{"formula": "ilmenite-type CuVO3", "sg": "R-3", "xc": "r²SCAN", "energy above the hull (EAH) [meV per atom]": 0.0, "cohesion energy [eV atom⁻¹]": 5.33, "density ρ [g/cm^3]": 5.47}
{"formula": "BiSrSe2F", "sg": "#129", "case": "(001) face, Se termination above Bi", "xc": "r2SCAN+rVV10", "shift of the outer Se atoms toward the vacuum, relative to the slab midplane [Å]": -0.01}
{"formula": "Ga2Ir3Y", "sg": "#191", "case": "(11-21) face, a half-occupied layer of Ir termination above YIr2Ga2", "xc": "r²SCAN", "isotropic surface stress f (tensile positive) [N/m]": 2.0}
{"formula": "defect zinc blende Si3P4", "case": "H interstitial, in the growth that favours it most", "xc": "r2SCAN with HSE06 band edges", "formation energy ΔEf with the Fermi level at the center of the bandgap [eV]": 0.77}
{"formula": "Sr2NF", "sg": "#227", "case": "(100) face, Sr termination above NF", "xc": "r²SCAN", "surface energy γ [J m⁻²]": 0.54}
{"formula": "h-RuHfP", "case": "(11-21) face, 2 P termination above 2 Hf", "xc": "r²SCAN", "workfunction [eV]": 3.92}
{"formula": "SrCrO4", "sg": "I41/a", "case": "interstitial O", "xc": "HSE06", "(2+/0) thermodynamic transition level above the valence band edge [eV]": 1.57, "(2+/0) thermodynamic transition level below the conduction band edge [eV]": 2.27, "(0/2-) thermodynamic transition level above the valence band edge [eV]": 3.55, "(0/2-) thermodynamic transition level below the conduction band edge [eV]": 0.30}
{"formula": "Er-124 (Cu4ErBa2O8)", "case": "(010) face, Cu termination above 2 O", "xc": "r²SCAN", "workfunction [eV]": 5.67}